Computed values

r2SCAN+rVV10//rev-vdW-DF2 predicts that decomposition of surface-bound CN into carbon and N adatoms on Ru(10-11) (remark: not checked against measurements) has an energy change of the surface reaction, each species adsorbed on its own of -1.04 eV.
RPBE//rev-vdW-DF2 predicts that the surface reaction CHCC_ads → CCC_ads + H_ads on single-crystal Mo(111) (remark: not checked against measurements) has an energy change of the surface reaction, each species adsorbed on its own of 0.61 eV.